Computed values

| compound | symmetry | case | theory | remark | lattice thermal conductivity κL at 300 K including only the force-constant perturbation of the defect [W/m-K] |
|---|---|---|---|---|---|
| 3C-SiC | F-43m | Ba on Si's site, charge +2, 4 unpaired electrons, no free-carrier scattering, 1e20 defects/cm³ | PBEsol (partly with r2SCAN force constants) + T-matrix and Boltzmann transport | the same calculation in r2SCAN missed its lab check on dopants that give free carriers; the defect's scattering is probably a little low; leaves out scattering by the defect's spin or reorientation; may not be converged in the phonon mesh | 190 |